| Formula | Symmetry | System | Functional | Remark | Result |
|---|---|---|---|---|---|
| gas-phase dissociative ionization e⁻ + AlH2(OEt) → AlH(OEt) + H⁺ + 2 e⁻ | - | - | CCSD(T)//ωB97X-D3(BJ) | not checked against measurements | thermochemical threshold energy at 0 K 17.21 eV |
| free pair of neutral nitrogen and selenium atoms | - | lowest-energy state found, zero impact parameter, as a function of c.m. collision energy | scalar-relativistic r2SCAN | not checked against measurements | distance of closest approach (at 1000 eV) 0.3934 Å; distance of closest approach (at 3000 eV) 0.2475 Å |
| Ti-doped antipolar orthorhombic Pbca ZrO2 with 6.25% of the cation sites occupied by Ti | - | lattice-matched to the polar phase's (111) plane under 0% biaxial strain, own minimum-energy orientation, cation disorder from a single Zr30Ti2O64 SQS | r2SCAN+rVV10 | not checked against measurements | shortest edge of the pseudocubic cell 5.020 Å; middle edge of the pseudocubic cell 5.070 Å; longest edge of the pseudocubic cell 5.252 Å |
| pristine Mo(110) compared to a-SiO2 with a surface OH density of 4.1 per nm² | - | initial uptake of tricarbonyl(cycloheptatriene)molybdenum after the inhibitor bis(dimethylamino)dimethylsilane (100 Pa; a layer with a one-molecule gap in each cell wherever it stays), under 10 Pa of precursor | transition-state theory on rev-vdW-DF2//r2SCAN+rVV10 (no better than guessing on published processes) | this method missed its lab check on sticking probabilities; first steps on ideal surfaces, not a film's selectivity; one patch of a glass that a learned potential made; the limits are for a further step that takes 1 s or no time; the slab has a lower form; this approach missed its lab check on selectivity; uptake on Mo(110) may be too high; uptake on SiO2 is rough | lower limit of log10 of the uptake rate on Mo(110) over that on SiO2 (150 °C) 15.7; lower limit of log10 of the uptake rate on Mo(110) over that on SiO2 (250 °C) 13.7; upper limit of log10 of the uptake rate on Mo(110) over that on SiO2 (150 °C) 19.5; upper limit of log10 of the uptake rate on Mo(110) over that on SiO2 (250 °C) 17.7 |
| N dangling bond (backed by two Si and one Ga) near the interface of Si3N4 on the polar faces of Al0.25Ga0.75N | - | 1.1 Å into the amorphous Si3N4 from interface 1, the metal face, (0001), of Al0.25Ga0.75N against Si3N4, total charge 0, reaction: N• + H2 → N-H + H | r2SCAN + harmonic transition-state theory | one path at one site in one model; the released atom ends up bonded, not free; more than one step, with one saddle converged; only H's modes are counted; no tunnelling; not checked against measurements | kinetic isotope effect on the forward rate, hydrogen over deuterium (at 125 °C) 1.3; kinetic isotope effect on the forward rate, hydrogen over deuterium (at 400 °C) 1.3; kinetic isotope effect on the reverse rate, hydrogen over deuterium (at 125 °C) 1.2; kinetic isotope effect on the reverse rate, hydrogen over deuterium (at 400 °C) 1.2 |
| wurtzite AlN | P63mc | Ga on Al's site next to O on N's site, charge +1, atom: Ga with 3 N at 1.90 to 1.91 Å and 1 O at 2.09 Å, part of the defect | PBEsol ΔSCF on r2SCAN geometries | such values missed their lab check, which had only other elements | core-level Ga 2p binding-energy shift (relative to Ga on Al's site at charge 0) 1.11 eV |
| a single In adatom on bare TiN(100) | - | - | r2SCAN+rVV10 | this method missed its lab check on metal adatoms; the program warned about an electronic state | adsorption energy from the free atom (negative if bound) -1.929 eV |
| NHMe2/Ni(111) (bare surface) | - | molecularly adsorbed at 1.20 per nm² | vdW-DF2 | the same calculation in r2SCAN+rVV10 missed its lab check | adsorption energy (negative if bound) -0.90 eV |
| alpha-alumina | - | Cu_Al defect, charge-state-specific ground-state geometry | DFT-HSE06 | not checked against measurements | transition level above valence band (0/-1) 2.59 eV; pressure coefficient of the transition level's height above the valence band (0/-1) 19 meV/GPa; pressure coefficient of the transition level's depth below the conduction band (0/-1) 33 meV/GPa |
| N dangling bond (backed by three Ga) with added H near the interface of SiO2 on the polar faces of Al0.25Ga0.75N | - | d = 1.1 Å into Al0.25Ga0.75N, interface 2: N-polar Al0.25Ga0.75N(000-1)/SiO2 | DFT-HSE06 | one site in one model; the defect moves or rebonds away from this site; a lower structure may be missing; not checked against measurements | binding energy (positive if bound) relative to a free H atom (charge +1 before and after) 3.35 eV; binding energy (positive if bound) relative to a free H atom (Fermi level at the VBM of Al0.25Ga0.75N) 3.35 eV |
| amorphous HfO2 surface bearing 6.7 OH groups per nm² | - | reaction benzaldehyde → benzaldehyde* (bound by its C and its O), 1.19 nm² of surface per supercell | r2SCAN+rVV10 | one patch of a glass that a learned potential made | length of the new C-O bond in the product 1.54 Å; length of the new O-Hf bond in the product 2.08 Å |
| Al-substituted polar orthorhombic ZrO2 with Al on 6.25% of cation sites and 1.56% of the O sites vacant to compensate it | - | lattice-matched to the polar phase's (001) plane under +1% biaxial strain, own minimum-energy orientation, cation disorder from a single Zr30Al2O63 SQS | HSE06 on r2SCAN+rVV10 geometries | not checked against measurements | highest filled level relative to the polar Pca21 film's (aligned at the anions) -0.01 eV; lowest empty level relative to the polar Pca21 film's (aligned at the anions) 0.02 eV |